Compound; Symmetry; Functional; Mean atomic volume [Å3/atom]
Al₂AgAu₂Mg; P-3m1; EAM (force field); 18.1